Calculated properties

When MnFePtNi (Pmmm) (+0.8% (010) biaxial strain) is calculated with DFT (PBE), the largest Pt–ligand distance in the first coordination shell is 2.673 Å and the strain along the (010) plane normal is -1.143 %.